- diamond cubic Si (Fd-3m), N on Si's site next to a vacancy of Si, charge 0, spin 1/2, about Cs symmetry, nucleus: Si with 4 Si at 2.36 Å, 5.92 Å from the atom with the most spin, mean of 2 alike: DD-PBE0 on HSE06 geometries spin density integrated over the atom's Voronoi cell 0.017 electrons